Computed values

Crystal	Symmetry	Theory	Result
ZrTaV2Ge2	P4mm, tetragonal	SG4	near-Fermi-level density of states (DOS, window half-width ≈ 0.2 eV) 0.428 states/eV per atom
Cu3AuSn4Sb4	P-43m, cubic	DFT-r2SCAN	ΔE_mix vs. F-43m AuSnSb and F-43m CuSnSb 8.190 meV per atom